Simulation summary

Compound, Space group, System, Method, Remark, Result
rutile tungsten(IV) oxide, #136, -, HSE06, doubtful, D(E) averaged from about 0.2 eV below to about 0.2 eV above EF 0.171 states/eV per atom
CaInCl3, #63, "neutral hydrogen interstitial (H(i)), periodic cell with 30 atoms", r²SCAN+rVV10, -, total spin magnetic moment of the cell 1 Bohr magnetons; largest local magnetic moment (spin contribution) 0.173 Bohr magnetons